rev-vdW-DF2//r2SCAN+rVV10 run on α-cristobalite SiO2(101) with 4.9 single silanols per nm², etch step (*CH2)SiF(CH3)2 + HF(g) + H2O(g) → *CH3 + H2O(g) + SiF2(CH3)2(g) (HF breaking the last Si-C back bond, with H2O as the proton's relay), 1.63 nm² cell (remark: not checked against measurements) finished: co-adsorption energy of both molecules before reaction (negative if bound) = -1.28 eV, reaction energy (from the separated reactants to the separated products) = -1.04 eV, reaction energy (from the separated reactants to the separated products, at the best site found) = -1.10 eV, reaction energy (from the separated reactants to the adsorbed products, before desorption) = -2.05 eV, desorption energy of both gaseous products = 1.01 eV